Calculated properties

At the r²SCAN on HSE06 geometries level, Ga on Ge's site next to Ga on Ge's site in rutile GeO2 (P42/mnm) (charge 0, spin 1, about Cs symmetry, nucleus: O with 2 Ge at 1.86 to 1.87 Å and 1 Ga at 1.94 Å, 2.71 Å from the atom with the most spin, mean of 2 alike) (remark: in a test radical the isotropic part was over 25% off the all-electron value) shows an isotropic ¹⁷O hyperfine coupling a of -1.82 MHz and an axial ¹⁷O hyperfine coupling b (A∥ = a + 2b) of -2.88 MHz.
At the PBEsol on HSE06 geometries level, a Ni-for-Ti substitution (Ni_{Ti}) in rutile TiO2 (P42/mnm) (charge +1, spin 1/2, about C1 symmetry, nucleus: O with 1 Ni at 1.85 Å and 2 Ti at 1.93 to 2.00 Å, 3.71 Å from the atom with the most spin) (remark: this charge is never the stable one; the ground state is unsure) shows an isotropic ¹⁷O hyperfine coupling a of 1.02 MHz, an axial ¹⁷O hyperfine coupling b (A∥ = a + 2b) of 5.22 MHz, a quadrupole coupling eQVzz/h of ¹⁷O of -5.34 MHz and a net spin on the atom (in its Voronoi cell) of 0.034 electrons.
According to r²SCAN on HSE06 geometries, the P–Hf complex (P_{Si}–Hf_{Si}) in alpha-quartz SiO2 (P3221) (charge 0, spin 1/2, about C1 symmetry, nucleus: O with 1 P at 1.58 Å and 1 Hf at 1.98 Å, 1.58 Å from the atom with the most spin) (remark: this charge is never the stable one; in a test radical the isotropic part was over 25% off the all-electron value) has an isotropic ¹⁷O hyperfine coupling a of -13.1 MHz and an axial ¹⁷O hyperfine coupling b (A∥ = a + 2b) of -3.11 MHz.
According to r²SCAN on HSE06 geometries, a Cd-for-Ga substitution (Cd_{Ga}) in β-Ga2O3 (C2/m) (charge +1, spin 1, on the Ga site with 6 O at a mean 2.00 Å, about Cs symmetry, nucleus: O with 3 Ga at 1.88 to 2.04 Å and 1 Cd at 2.20 Å, 2.78 Å from the atom with the most spin, mean of 2 alike) (remark: in a test radical the isotropic part was over 25% off the all-electron value) has an isotropic ¹⁷O hyperfine coupling a of -12.7 MHz and an axial ¹⁷O hyperfine coupling b (A∥ = a + 2b) of -11.2 MHz.